DFT results

Au$_{3}$Sn$_{2}$Sb in C2/c by r2SCAN → ε$_{2}$ at 0.5 eV excluding the intraband (Drude) term 57, ε$_{2}$ at 0.75 eV excluding the intraband (Drude) term 47, ε$_{2}$ at 1 eV excluding the intraband (Drude) term 41, ε$_{2}$ at 1.25 eV excluding the intraband (Drude) term 35, ε$_{2}$ at 1.5 eV excluding the intraband (Drude) term 33, ε$_{2}$ at 2 eV excluding the intraband (Drude) term 20
Y2NiCu in Amm2 by r2SCAN → ε$_{2}$ at 0.5 eV excluding the intraband (Drude) term 52, ε$_{2}$ at 0.75 eV excluding the intraband (Drude) term 56, ε$_{2}$ at 1 eV excluding the intraband (Drude) term 36, ε$_{2}$ at 1.25 eV excluding the intraband (Drude) term 29, ε$_{2}$ at 1.5 eV excluding the intraband (Drude) term 22, ε$_{2}$ at 2 eV excluding the intraband (Drude) term 16
LaRh$_{4}$Bi in F$\bar{4}$3m by r2SCAN → ε$_{2}$ at 3 eV excluding the intraband (Drude) term 13, ε$_{2}$ at 5 eV excluding the intraband (Drude) term 10
Hf2CrZn in P4/mmm by r2SCAN → ε$_{2}$ at 0.5 eV excluding the intraband (Drude) term 21, ε$_{2}$ at 0.75 eV excluding the intraband (Drude) term 21, ε$_{2}$ at 1 eV excluding the intraband (Drude) term 18, ε$_{2}$ at 1.25 eV excluding the intraband (Drude) term 20, ε$_{2}$ at 1.5 eV excluding the intraband (Drude) term 23, ε$_{2}$ at 2 eV excluding the intraband (Drude) term 22
Hg2AuInS4 in I-42m by r²SCAN+rVV10 → ε$_{2}$ at 0.5 eV excluding the intraband (Drude) term 4.4, ε$_{2}$ at 0.75 eV excluding the intraband (Drude) term 3.9, ε$_{2}$ at 1 eV excluding the intraband (Drude) term 3.6, ε$_{2}$ at 1.25 eV excluding the intraband (Drude) term 3.5, ε$_{2}$ at 1.5 eV excluding the intraband (Drude) term 3.5, ε$_{2}$ at 2 eV excluding the intraband (Drude) term 4.5
LaIrAl$_{5}$ in P4/mmm by r2SCAN → ε$_{2}$ at 3 eV excluding the intraband (Drude) term 16, ε$_{2}$ at 5 eV excluding the intraband (Drude) term 7.7
MgZn$_{13}$ in Fm$\bar{3}$c by r2SCAN → ε$_{2}$ at 3 eV excluding the intraband (Drude) term 15, ε$_{2}$ at 5 eV excluding the intraband (Drude) term 2.3
ScTiAl$_{2}$ in P4/mmm by r2SCAN → ε$_{2}$ at 0.5 eV excluding the intraband (Drude) term 38, ε$_{2}$ at 0.75 eV excluding the intraband (Drude) term 33, ε$_{2}$ at 1 eV excluding the intraband (Drude) term 34, ε$_{2}$ at 1.25 eV excluding the intraband (Drude) term 27, ε$_{2}$ at 1.5 eV excluding the intraband (Drude) term 22, ε$_{2}$ at 2 eV excluding the intraband (Drude) term 17
Sr2Ni2Zn in C2/c by r2SCAN → ε$_{2}$ at 0.5 eV excluding the intraband (Drude) term 65, ε$_{2}$ at 0.75 eV excluding the intraband (Drude) term 37, ε$_{2}$ at 1 eV excluding the intraband (Drude) term 27, ε$_{2}$ at 1.25 eV excluding the intraband (Drude) term 23, ε$_{2}$ at 1.5 eV excluding the intraband (Drude) term 19, ε$_{2}$ at 2 eV excluding the intraband (Drude) term 13
Sr$_{3}$Pd$_{2}$Au in Cmmm by r2SCAN → ε$_{2}$ at 3 eV excluding the intraband (Drude) term 6.3, ε$_{2}$ at 5 eV excluding the intraband (Drude) term 4.1
NiIr4ZnGa2 in P4/mmm by r2SCAN → ε$_{2}$ at 3 eV excluding the intraband (Drude) term 15, ε$_{2}$ at 5 eV excluding the intraband (Drude) term 6.7
double perovskite Ba$_{2}$CaOsO$_{6}$ by r2SCAN → ε$_{2}$ at 3 eV excluding the intraband (Drude) term 3.5, ε$_{2}$ at 5 eV excluding the intraband (Drude) term 0.72
Pd8Ge2As in C2/m by r2SCAN → ε$_{2}$ at 0.5 eV excluding the intraband (Drude) term 50, ε$_{2}$ at 0.75 eV excluding the intraband (Drude) term 30, ε$_{2}$ at 1 eV excluding the intraband (Drude) term 26, ε$_{2}$ at 1.25 eV excluding the intraband (Drude) term 24, ε$_{2}$ at 1.5 eV excluding the intraband (Drude) term 22, ε$_{2}$ at 2 eV excluding the intraband (Drude) term 19
Hf$_{4}$RhIr$_{2}$ in R$\bar{3}$m by r2SCAN → ε$_{2}$ at 0.5 eV excluding the intraband (Drude) term 33, ε$_{2}$ at 0.75 eV excluding the intraband (Drude) term 29, ε$_{2}$ at 1 eV excluding the intraband (Drude) term 21, ε$_{2}$ at 1.25 eV excluding the intraband (Drude) term 18, ε$_{2}$ at 1.5 eV excluding the intraband (Drude) term 20, ε$_{2}$ at 2 eV excluding the intraband (Drude) term 16
Sc3Pd2Au3 in P-62m by r2SCAN → ε$_{2}$ at 3 eV excluding the intraband (Drude) term 11, ε$_{2}$ at 5 eV excluding the intraband (Drude) term 9.1
La$_{2}$Au$_{4}$Ga$_{3}$Sb in P$\bar{4}$m2 by r2SCAN → ε$_{2}$ at 3 eV excluding the intraband (Drude) term 11, ε$_{2}$ at 5 eV excluding the intraband (Drude) term 7.7
NiV2Se6 in C2/m by r²SCAN+rVV10 → ε$_{2}$ at 3 eV excluding the intraband (Drude) term 14, ε$_{2}$ at 5 eV excluding the intraband (Drude) term 7.8
Ba$_{2}$La$_{4}$Sb$_{3}$N$_{2}$ in I4/mmm by r²SCAN+rVV10 → ε$_{2}$ at 0.5 eV excluding the intraband (Drude) term 4.5, ε$_{2}$ at 0.75 eV excluding the intraband (Drude) term 1.8, ε$_{2}$ at 1 eV excluding the intraband (Drude) term 1.1, ε$_{2}$ at 1.25 eV excluding the intraband (Drude) term 4.7, ε$_{2}$ at 1.5 eV excluding the intraband (Drude) term 5.9, ε$_{2}$ at 2 eV excluding the intraband (Drude) term 5.4
ZrZnAl$_{4}$ in Cmmm by r2SCAN → ε$_{2}$ at 0.5 eV excluding the intraband (Drude) term 52, ε$_{2}$ at 0.75 eV excluding the intraband (Drude) term 42, ε$_{2}$ at 1 eV excluding the intraband (Drude) term 40, ε$_{2}$ at 1.25 eV excluding the intraband (Drude) term 40, ε$_{2}$ at 1.5 eV excluding the intraband (Drude) term 45, ε$_{2}$ at 2 eV excluding the intraband (Drude) term 40
Sr$_{2}$AgZn$_{3}$Si$_{4}$ in P$\bar{4}$m2 by r2SCAN → ε$_{2}$ at 0.5 eV excluding the intraband (Drude) term 48, ε$_{2}$ at 0.75 eV excluding the intraband (Drude) term 30, ε$_{2}$ at 1 eV excluding the intraband (Drude) term 20, ε$_{2}$ at 1.25 eV excluding the intraband (Drude) term 13, ε$_{2}$ at 1.5 eV excluding the intraband (Drude) term 13, ε$_{2}$ at 2 eV excluding the intraband (Drude) term 15
ThTiSi3 in P63/mmc by r2SCAN → ε$_{2}$ at 3 eV excluding the intraband (Drude) term 17, ε$_{2}$ at 5 eV excluding the intraband (Drude) term 14
Zr$_{3}$Cu$_{2}$Zn$_{3}$ in P$\bar{6}$2m by r2SCAN → ε$_{2}$ at 0.5 eV excluding the intraband (Drude) term 52, ε$_{2}$ at 0.75 eV excluding the intraband (Drude) term 27, ε$_{2}$ at 1 eV excluding the intraband (Drude) term 24, ε$_{2}$ at 1.25 eV excluding the intraband (Drude) term 35, ε$_{2}$ at 1.5 eV excluding the intraband (Drude) term 39, ε$_{2}$ at 2 eV excluding the intraband (Drude) term 19
ScCu$_{2}$In in P6$_{3}$/mmc by r2SCAN → ε$_{2}$ at 0.5 eV excluding the intraband (Drude) term 14, ε$_{2}$ at 0.75 eV excluding the intraband (Drude) term 20, ε$_{2}$ at 1 eV excluding the intraband (Drude) term 25, ε$_{2}$ at 1.25 eV excluding the intraband (Drude) term 25, ε$_{2}$ at 1.5 eV excluding the intraband (Drude) term 23, ε$_{2}$ at 2 eV excluding the intraband (Drude) term 21
Rh$_{2}$Zn$_{5}$ in Pbam by r2SCAN → ε$_{2}$ at 3 eV excluding the intraband (Drude) term 11, ε$_{2}$ at 5 eV excluding the intraband (Drude) term 8.8